Al1 O4 P1 [I-4] (+1% equibiaxial strain in (001)) was studied in GGA-PBEsol, where its energy difference ΔE with respect to the unstrained lattice equals 0.331 meV atom⁻¹ and its average in-plane stress (tensile positive) equals 0.328 GPa.
Within GGA-PBEsol, Cd1 Mg1 Te2 [I-42d] (uniaxially strained by +3% along [001]) is found to have an energy difference ΔE with respect to the unstrained lattice of 2.177 meV atom⁻¹ and a σ_uniaxial (tensile > 0) of 0.721 GPa.
Within GGA-PBE, Cs2 I3 Rb1 [I4/mmm] (uniaxially strained by -1.5% along [001]) is found to have an energy difference ΔE with respect to the unstrained lattice of 0.899 meV atom⁻¹ and a σ_uniaxial (tensile > 0) of -0.325 GPa.
Mg1 O8 Zn7 [C2/m] (+0.5% equibiaxial strain in (001)) was studied in PET-OMAD-S (machine-learned potential), where its energy difference ΔE with respect to the unstrained lattice equals 0.380 meV atom⁻¹ and its average in-plane stress (tensile positive) equals 1.263 GPa.
Bi8 Te9 [R-3m] (-2% equibiaxial strain in (0001)) was studied in rVV10, where its energy difference ΔE with respect to the unstrained lattice equals 5.536 meV atom⁻¹ and its average in-plane stress (tensile positive) equals -1.244 GPa.
Al1 K1 Te2 [I4/mcm] (+1% equibiaxial strain in (001)) was studied in BLYP+D3, where its energy difference ΔE with respect to the unstrained lattice equals 1.031 meV atom⁻¹ and its average in-plane stress (tensile positive) equals 0.452 GPa.
Hf1 O4 V1 [Cmmm] (+3% (001) biaxial strain, out-of-plane dimension fixed) was studied in CHGNet 0.3.0 (machine-learned potential), where its energy difference ΔE with respect to the unstrained lattice equals 27.04 meV atom⁻¹ and its average in-plane stress (tensile positive) equals 11.88 GPa.
Au2 K1 Na1 O2 Rb4 [P4/mmm] (-1.5% equibiaxial strain in (001)) was studied in CHGNet 0.3.0 (machine-learned potential), where its energy difference ΔE with respect to the unstrained lattice equals 2.664 meV atom⁻¹ and its average in-plane stress (tensile positive) equals -0.801 GPa.
Within GGA-PBE, Ga1 In1 O3 [R32] (-1% equibiaxial strain in (11-20)) is found to have an energy difference ΔE with respect to the unstrained lattice of 2.162 meV atom⁻¹ and an average in-plane stress (tensile positive) of -2.756 GPa.
Se [P3₁21] (+4.5% equibiaxial strain in (0001)) was studied in PET-OMAD-S+D3(BJ) (machine-learned potential), where its energy difference ΔE with respect to the unstrained lattice equals 10.33 meV atom⁻¹ and its average in-plane stress (tensile positive) equals 1.519 GPa.
Ba3Ti2SnO9 [Pmm2] (-0.8% uniaxial strain along [100]) was studied in SevenNet-0 (machine-learned potential), where its energy difference ΔE with respect to the unstrained lattice equals 0.563 meV atom⁻¹ and its σ_uniaxial (tensile > 0) equals -1.631 GPa.
Within optB88-vdW, Li2 O4 W1 [Fd-3m] (-2.4% equibiaxial strain in (001)) is found to have an energy difference ΔE with respect to the unstrained lattice of 4.835 meV atom⁻¹ and an average in-plane stress (tensile positive) of -3.080 GPa.
Mg3 O4 Zn1 [R-3m] (-0.75% equibiaxial strain in (10-10)) was studied in optB88-vdW, where its energy difference ΔE with respect to the unstrained lattice equals 1.094 meV atom⁻¹ and its average in-plane stress (tensile positive) equals -2.428 GPa.
HfTi3Si4 [Pm] (-3% biaxial strain in the (001) plane) was studied in PET-MAD-S 1.6 (machine-learned potential), where its energy difference ΔE with respect to the unstrained lattice equals 25.80 meV atom⁻¹ and its average in-plane stress (tensile positive) equals -9.341 GPa.
A 2D form of O5 V2 (uniaxially strained by +3% along a shortest lattice vector, transverse dimensions unchanged) was studied in PET-OMAD-S (machine-learned potential), where its energy difference ΔE with respect to the unstrained lattice equals 7.027 meV atom⁻¹ and its uniaxial membrane stress (negative in compression) equals 2.644 N/m.
Within MACE-MPA-0 (machine-learned potential), Li4 Mg1 [C2/m] (-1.5% equibiaxial strain in (001)) is found to have an energy difference ΔE with respect to the unstrained lattice of 1.316 meV atom⁻¹ and an average in-plane stress (tensile positive) of -0.693 GPa.
Within PBE+D3(BJ), Mo2 Nb1 S8 W1 [P3m1] (+2% (0001) biaxial strain, out-of-plane dimension fixed) is found to have an energy difference ΔE with respect to the unstrained lattice of 11.11 meV atom⁻¹ and an average in-plane stress (tensile positive) of 5.141 GPa.
Within ADP (force field), Cu1 Ta1 [R-3m] (+2.25% (0001) biaxial strain, out-of-plane dimension fixed) (remark: doubtful: it relaxed to a cell whose proportions differ from the given one's by over 8%) is found to have an energy difference ΔE with respect to the unstrained lattice of 16.57 meV atom⁻¹ and an average in-plane stress (tensile positive) of 7.012 GPa.
Within Tersoff (force field), 24R-SiC [R3m] (+3% equibiaxial strain in (0001)) is found to have an energy difference ΔE with respect to the unstrained lattice of 32.36 meV atom⁻¹ and an average in-plane stress (tensile positive) of 15.77 GPa.
Within LDA, Hf1 O7 Si1 Y2 [Cm] (+1% strain along [001], no Poisson relaxation) is found to have an energy difference ΔE with respect to the unstrained lattice of 0.479 meV atom⁻¹ and a σ_uniaxial (tensile > 0) of 1.466 GPa.
Cl1 Li4 N1 [R-3m] (-3% (0001) biaxial strain, out-of-plane dimension fixed) was studied in GGA-PBE, where its energy difference ΔE with respect to the unstrained lattice equals 8.901 meV atom⁻¹ and its average in-plane stress (tensile positive) equals -3.978 GPa.
TaSiC2 [P3m1] (+1.5% biaxial strain in the (0001) plane, other dimensions held) was studied in AM05, where its energy difference ΔE with respect to the unstrained lattice equals 7.956 meV atom⁻¹ and its average in-plane stress (tensile positive) equals 6.971 GPa.
La1 P12 Ru4 [Im-3] (uniaxially strained by -0.5% along [001]) was studied in PET-MAD-S 1.6 (machine-learned potential), where its energy difference ΔE with respect to the unstrained lattice equals 0.298 meV atom⁻¹ and its σ_uniaxial (tensile > 0) equals -1.262 GPa.
Within CHGNet 0.3.0+D3(BJ) (machine-learned potential), matlockite-type SrFBr [P4/nmm] (-2% uniaxial strain along [110]) is found to have an energy difference ΔE with respect to the unstrained lattice of 1.127 meV atom⁻¹ and a σ_uniaxial (tensile > 0) of -0.891 GPa.